{"compound": "reaction N2H4* → 2 NH2* on Ru(10-15) precovered with 1.2 chd per nm²", "system": "1.69 nm² cell, chd: 1,3-cyclohexadiene", "method": "RPBE//rev-vdW-DF2", "remark": "any barrier to entering the layer is left out", "TS energy vs. gas-phase reactant [eV]": -0.60}
{"compound": "amorphous In-Ga-Zn-O (In:Ga:Zn = 1:3:2)", "system": "Ga atom (bonded to 4 O; 3.53 Å from the defect) at an O vacancy with one H 2.2 Å away (charge -1; as H on metal; the missing O was bonded to 3 Ga; the metals nearest to the vacant site are Ga at 1.6 Å, Ga at 1.6 Å, Ga at 2.5 Å, Ga at 3.2 Å and Ga at 3.3 Å)", "method": "HSE06 on r²SCAN geometries", "remark": "such values missed their lab check; a learned potential made the glass; metals trap two of the electrons, and in HSE06 such forms are almost never as stable as charge +1", "⁷¹Ga quadrupole coupling C_Q (eQV_zz/h) [MHz]": 17.9}
{"compound": "cubic Cu", "space_group": "Fm-3m, #225", "system": "Co_Cu + N_i defect complex, cell with 108 lattice sites, defect–defect distance 1.79 Å, 4 bridging host atoms, N 5-fold coordinated to Cu", "method": "r²SCAN", "remark": "the functionals find different magnetic states; a lower filling of the d orbitals may be missing", "μ(Co) [Bohr magnetons]": 1.56, "μ(N) [Bohr magnetons]": 0.06}
{"compound": "cubic BN", "system": "C incorporated on the B sublattice paired with O incorporated on the N sublattice, charge -1, spin 1/2, about Cs symmetry, nucleus: B with 1 O at 1.52 Å, 2 N at 1.57 Å and 1 C at 1.58 Å, 1.58 Å from the atom with the most spin", "method": "r²SCAN on HSE06 geometries", "¹¹B nuclear quadrupole coupling eQV_zz/h [MHz]": -1.68, "atomic spin population (Voronoi partitioning) [electrons]": -0.008}
{"compound": "amorphous In-Ga oxide (In:Ga = 1:5)", "system": "O atom (bonded to 3 Ga at 1.85 to 1.94 Å) (the higher in coupling of 2 such), defect-free, quenched sample 5", "method": "HSE06 on r²SCAN geometries", "remark": "such values missed their lab check; a learned potential made the glass", "C_Q(¹⁷O) [MHz]": 6.68}
{"compound": "perovskite BaTiO3 with 1 Al for Ti and 1 interstitial H in 8 formula units", "system": "lowest arrangement found, stress-free, space group P1, pseudocubic axes a ≤ b ≤ c", "method": "r²SCAN+rVV10", "remark": "not checked against measurements; the cell is polar, so this may be a frozen ferroelectric's response; includes local shifts around the defects", "P_ion (formal charges) [μC/cm²]": 20.3}
{"compound": "the transition state of the gas-phase protolysis Ti(N(CH3)2)2Cl2 + HI → Ti(N(CH3)2)Cl2I + HN(CH3)2", "system": "singlet path", "method": "ωB97X-D3(BJ)", "absolute value of the imaginary frequency [1/cm]": 387, "q_Hirshfeld (first reactant fragment) [e]": 0.18}
{"compound": "aqueous Si(OH)-CH2 at a corner of the cage Si4(CH2)6, whose other corners bear H", "system": "before any attack on the bond shown by the dash", "method": "B3LYP-D4/C-PCM", "silicon–carbon separation along the bond to the leaving group [angstrom]": 1.864}
{"compound": "HfZrO4", "space_group": "Pc", "system": "F on O's site next to Y on Hf's site, polar orthorhombic phase, Hf and Zr in alternate (001) planes, charge +1, spin 1/2, on the O site with 2 Hf and 1 Zr at a mean 2.11 Å, about C1 symmetry, nucleus: Hf with 7 O at 2.00 to 2.25 Å, 3.13 Å from the atom with the most spin", "method": "PBEsol on HSE06 geometries", "remark": "a lower, rearranged state exists; the isotropic part lacks core polarization", "isotropic hyperfine coupling constant of ¹⁷⁷Hf [MHz]": -5.80, "¹⁷⁷Hf anisotropic hyperfine parameter b (A∥ = a + 2b) [MHz]": 0.31}
{"compound": "FeSi-type RuSi", "space_group": "P2_13, #198", "system": "Pt in an interstitial position", "method": "DD-RSH-CAM", "remark": "a lower state may be missing; a charge may not be stable; this method missed its lab check", "most positive stable charge state [e]": 1, "minimum stable charge q_min [e]": -2}
{"compound": "cubic CoSi", "space_group": "P2_13, #198", "system": "B20 structure, tension along [111], transverse stresses relaxed", "method": "GGA-PBEsol", "Cauchy stress at 1% tensile strain [GPa]": 3.18, "Cauchy stress at 2.5% tensile strain [GPa]": 7.61, "Cauchy stress at 5% tensile strain [GPa]": 14.0, "Cauchy stress at 7.5% tensile strain [GPa]": 19.3, "Cauchy stress at 10% tensile strain [GPa]": 23.5, "Cauchy stress at 12.5% tensile strain [GPa]": 26.7}
{"compound": "cubic GaP", "space_group": "F-43m, #216", "system": "silicon on the phosphorus sublattice at the P-core 30° Shockley partial dislocation, Burgers vector 1/6⟨112⟩, line along ⟨110⟩, glide plane (111), core structure: glide set, with its core atoms paired along the line, one defect per 15.4 Å of line", "method": "r²SCAN", "Si nearest-neighbour distance at the dislocation core (q = -1) [angstrom]": 2.32, "Löwdin atomic charge of Si at the dislocation core (defect charge state -1) [e]": 0.05, "distance of the lowest-energy site from the dislocation core centre, charge state -1 [angstrom]": 0.8, "excess Voronoi cell volume in the defect-free core at its preferred segregation site (charge state -1) [%]": 1.3}
{"compound": "uncovered TiN(100) substrate", "system": "one impact of a neutral 50 eV Ar atom, incident at 55° from the normal, on a line that passes 1.89 Å from N at the top and 1.72 Å from Ti 0.2 Å below the top, slab at 0 K", "method": "r²SCAN molecular dynamics", "remark": "not checked against measurements; one trajectory, not a mean", "Ar kinetic energy after reflection [eV]": 21.06, "fraction of incident energy retained by the reflected Ar [%]": 42.1, "polar exit angle θ_f of scattered Ar, measured from the normal [deg]": 51, "total scattering angle of reflected Ar with respect to the incident beam direction [deg]": 74}
{"compound": "free-standing (101) slab of tetragonal (P42/nmc) HfO2 with 6 cation layers", "system": "planes indexed in a 3.6 × 3.6 × 5.2 Å lattice, bare surfaces, 2 lutetium replacing hafnium and 1 oxygen vacancy per 45 Å² cell, dopants in the middle of the film", "method": "PBEsol on r²SCAN+rVV10 geometries", "remark": "not checked against measurements; includes the doped film's leaving its phase", "solution energy of Lu taking up bixbyite Lu2O3 and giving off monoclinic HfO2 [eV per Lu]": -0.481, "absolute change in vacuum-level offset upon doping [eV]": 0.94}
{"compound": "La2O3(0001) (hexagonal, hydroxylated, 10.0 OH/nm²)", "system": "band of the O-H stretch of weakly hydrogen-bonded OH bonded to three La (the higher in wavenumber of 2 such; 2 modes per cell) at the reacting site after the step O-H* + HfCl4 → O-HfCl3* + HCl, simulation cell of 1.2 nm²", "method": "r²SCAN+rVV10", "remark": "such values missed their lab check in r2SCAN+rVV10; one of several forms of this termination; the product may have lower forms", "lower end of the band's harmonic frequency range [1/cm]": 3755, "highest harmonic frequency in the band [1/cm]": 3787, "harmonic wavenumber for polarization perpendicular to the surface [1/cm]": 3771, "IR frequency in the harmonic approximation, with the E-field along the surface [1/cm]": 3766}
{"compound": "dried a-SiO2 with strained, exposed Si atoms and 1.4 free OH groups per nm²", "system": "C atom (in C5H7O2; bonded to O and 2 C; one of 2 alike) of reacted acetylacetone (enol) (split into C5H7O2 (on Si) and H (on O)), adsorbed at a surface density of 0.69 × 10¹⁴ per cm²", "method": "PBEsol ΔSCF on r²SCAN+rVV10 geometries", "remark": "not checked against measurements; one small patch, and a learned potential made the glass; the surface is metastable, as it has a lower form; other products may be lower; less sure, as electrons probably drifted into a level that the hole pulls down", "core-level C 1s binding-energy shift relative to C bonded to O and 2 C in gaseous Hacac, C-O 1.25 Å, C-C 1.43 to 1.50 Å [eV]": 0.64}
{"compound": "4H-SiC", "space_group": "P6_3mc, #186", "system": "Al incorporated on the Si sublattice paired with vanadium incorporated on the Si sublattice, 4H polytype, charge -1, spin 1/2, on the hexagonal site of Si and the quasi-cubic site of Si, about Cs symmetry, nucleus: C with 3 Si at 1.87 Å and 1 V at 1.97 Å, 1.97 Å from the atom with the most spin, mean of 2 alike", "method": "HSE06", "carbon-13 contact hyperfine coupling [MHz]": -17.8, "¹³C anisotropic hyperfine parameter b (A∥ = a + 2b) [MHz]": 0.94, "atomic spin population (Voronoi partitioning) [electrons]": -0.014, "l = 0 projected spin population in the atom's PAW sphere [electrons]": -0.003, "PAW-sphere p spin population of the atom [electrons]": -0.018}
{"compound": "sodium and indium co-doped ZnO, hexagonal BN-like polymorph with planarity enforced, 4.17% and 4.17% of cation sites respectively", "system": "σ = 0, single SQS configuration, Zn44Na2In2O48", "method": "r²SCAN+rVV10", "CN_eff(O)": 4.4, "mean bond length around O [angstrom]": 2.035}
{"compound": "gas-phase dissociative ionization e⁻ + Si(NH2)(OMe)3 → Si(NH2)(OMe)2 + OCH3⁺ (rearranged) + 2 e⁻", "method": "CCSD(T)//ωB97X-D3(BJ)", "remark": "not checked against measurements", "thermodynamic threshold energy at 0 K [eV]": 12.52}
{"compound": "amorphous In-Ga-Zn-O (In:Ga:Zn = 1:4:1)", "system": "O atom (neighbours Ga at 1.85 Å (which has 4 O), Zn at 1.89 Å (4 O), In at 2.05 Å (5 O); 3.82 Å from the defect) at an O vacancy (charge +2; the missing O was bonded to 1 In and 2 Ga; nearest metals Ga at 1.7 Å, Ga at 2.1 Å, In at 2.8 Å, Zn at 3.0 Å and Ga at 3.4 Å), 1 eV broadening, energies calibrated against the measured ZnO peak", "method": "r²SCAN with half a core hole", "remark": "such values missed their lab check; a learned potential made the glass", "O K-edge onset energy (σ = 0.25 Mb) [eV]": 531.59, "O K-edge XAS centroid (528–548 eV) [eV]": 539.28, "energy of the 1st of 5 peaks in the oxygen K-edge X-ray absorption spectrum [eV]": 534.6, "absorption peak position E_peak at the O K edge (peak 2 of 5) [eV]": 537.6, "position of the 3rd of 5 oxygen K-edge X-ray absorption peaks [eV]": 540.3, "location of the 4th of 5 maxima in the O K-edge absorption cross-section [eV]": 542.6}
{"compound": "C_O near the a-Al2O3/a-InGaZn4O7 interface", "system": "6.6 Å from interface 1 on the amorphous InGaZn4O7 side", "method": "HISS", "remark": "one site in one model; one charge is only metastable; the glass itself may hold the carrier; includes a wider rearrangement of the stack; the same calculation in HSE06 missed its lab check", "E_t − E_v (+2/+1), a-InGaZn4O7 [eV]": 4.26}
{"compound": "interstitial H at the coincidence interface of tetragonal MoSi2(110) with O-terminated α-quartz SiO2(0001)", "system": "one impurity atom per 1.59 nm², near-coincidence match of 9:7 surface cells, in-plane rotation 19°, misfit accommodated by straining SiO2 4.4% and 4%", "method": "r²SCAN", "remark": "not checked against measurements; an idealized interface, with no sites tried inside the SiO2; the partner has distorted", "energy of the solute at its most stable segregation site minus that at an interstitial site in bulk MoSi2 [eV]": -1.89}
{"compound": "OH-terminated amorphous InGaZnO4 (6.9 OH nm⁻²)", "system": "band of the Si-O stretch of O bonded to Ga and Si (mixed with the Ga-O stretch of O bonded to Ga and Si; one mode per cell) at the reacting site before the step O-H* + O-SiH3* → (O)2SiH2* + H2 (earlier: SiH3(NiPr2) binds at O-H and loses NiPr2 as HNiPr2), simulation cell of 1.2 nm²", "method": "GGA-PBEsol", "remark": "such values missed their lab check in r2SCAN+rVV10; one small patch, and a learned potential made the glass", "harmonic vibrational frequency [1/cm]": 981}
{"compound": "amorphous In-Zn-O with In:Zn = 2:1", "system": "O atom (bonded to 2 In and 2 Zn; 3.42 Å from the defect) at interstitial H (charge -1; as a hydroxyl; nearest metals Zn at 2.4 Å, In at 2.6 Å, In at 2.7 Å, Zn at 2.8 Å and In at 2.9 Å)", "method": "LAK on r²SCAN geometries", "remark": "such values missed their lab check; a learned potential made the glass; it may ionize in a larger cell; metals trap two of the electrons, and in HSE06 such forms are almost never as stable as charge +1; includes a lasting rearrangement of the glass", "C_Q(¹⁷O) [MHz]": -1.40}
{"compound": "β-Si3N4(0001) (6.0 NH2/nm², 6.0 NH/nm²)", "system": "C atom (in a molecule with no bond to the surface; bonded to 3 H and C; one of 12 alike) of intact adsorbed Hf(OtBu)4, adsorbed at a surface density of 0.67 × 10¹⁴ per cm²", "method": "r²SCAN on r²SCAN+rVV10 geometries", "atoms-in-molecules (AIM) charge on C in the ground state [e]": -0.01, "Bader charge of C with the core hole (hole charge included) [e]": -1.10, "core-hole-induced increase in the adsorbate's Bader electron count (overestimates CT)": 0.05, "range (max − min) of C 1s shifts over like atoms in the initial-state approximation [eV]": 0.59}
{"compound": "isolated Mg adatom at the B-type step (triangular microfacet) on Al(111)", "method": "GGA-PBEsol", "remark": "the same calculation in r2SCAN+rVV10 missed its lab check on barriers", "terrace hopping barrier, upper terrace [eV]": 0.052, "E_d for hopping along the lower side of the step edge [eV]": 0.254, "activation energy for hopping down over the step edge, starting at the upper edge [eV]": 0.166, "Ehrlich–Schwoebel barrier for hopping (step-descent saddle energy minus terrace saddle energy) [eV]": 0.187, "step-down diffusion barrier via atomic exchange, relative to the upper-edge site [eV]": 0.037, "excess energy of the exchange-descent transition state over the terrace-diffusion transition state [eV]": 0.058}
{"compound": "cubic CoTi", "space_group": "Pm-3m, #221", "system": "C hopping between interstitial positions, at the energy maximum along the 3D migration pathway, 3 Co and 4 Ti around C, host Co pushed off regular sites", "method": "r²SCAN", "remark": "run without spin, though r2SCAN and PBEsol would make the crystal ferromagnetic", "QTAIM atomic charge q(C) [e]": -1.56, "Bader atomic volume of carbon [Å³]": 10.7}
{"compound": "chlorinated rutile TiO2(110), with 2.6 terminal Cl and 2.6 bridging Cl per nm²", "system": "F atom (bonded to Ti of the surface) of reacted F2 (split into 2 × F (on Ti)), adsorbed at a surface density of 0.87 × 10¹⁴ per cm²", "method": "PBEsol ΔSCF on r²SCAN+rVV10 geometries", "remark": "not checked against measurements; other products may be lower", "ΔBE(F 1s) vs. F bonded to F in F2(g) [eV]": -6.53}
{"compound": "the gas-phase ligand exchange SiH(CH3)2(N(CH3)2) + AlH3 → SiH2(CH3)(N(CH3)2) + AlH2(CH3)", "method": "transition-state theory with Eckart tunneling on PW6B95-D3(BJ)//ωB97X-D3(BJ)", "remark": "not checked against measurements", "log10(k_∞/cm³ molecule⁻¹ s⁻¹) at 100 °C": -21.1, "log10(k_∞/cm³ molecule⁻¹ s⁻¹) at 200 °C": -19.8, "log10(k_∞/cm³ molecule⁻¹ s⁻¹) at 300 °C": -18.9, "log10(k_∞/cm³ molecule⁻¹ s⁻¹) at 400 °C": -18.2}
{"compound": "amorphous In-Zn-O with In:Zn = 1:5", "system": "O atom (bonded to 4 Zn; 2.76 Å from the defect) at interstitial H (charge -1; as H on metal; nearest metals Zn at 1.7 Å, Zn at 1.7 Å, Zn at 2.9 Å, Zn at 3.1 Å and Zn at 3.2 Å)", "method": "HSE06 on r²SCAN geometries", "remark": "such values missed their lab check; a learned potential made the glass; usually not the lowest form at this charge", "C_Q(¹⁷O) [MHz]": 2.17}
{"compound": "amorphous In-Ga-Zn oxide (In:Ga:Zn = 2:1:2)", "system": "In atom (bonded to 4 O and 1 H; to 6 O without the defect; 1.92 Å from the defect) at an O vacancy holding one H (charge -1; as H on metal; the missing O was bonded to 3 In and 1 Ga; nearest metals Ga at 1.8 Å, In at 2.2 Å, In at 2.4 Å, In at 2.5 Å and Ga at 3.4 Å)", "method": "LAK on r²SCAN geometries", "remark": "such values missed their lab check, which had only other elements; a learned potential made the glass; it may ionize in a larger cell; metals trap two of the electrons, and in HSE06 such forms are almost never as stable as charge +1", "¹¹⁵In quadrupole coupling C_Q (eQV_zz/h) [MHz]": 236}
{"compound": "reaction Ir(EtCp)(CO)2* → Ir(EtCp)(CO)* + CO* on Ir(111)", "method": "rev-vdW-DF2", "remark": "this method missed its lab check; an adsorbate's ring lies on the surface, and has nearly left its metal", "activation barrier relative to the adsorbed reactant [eV]": 0.19}